Simulation summary

formula & space group & method & ΔHf [eV atom⁻¹] \\
\hline
TlLuBeF6 & P2_1/m & DFT-r2SCAN & -3.6 \\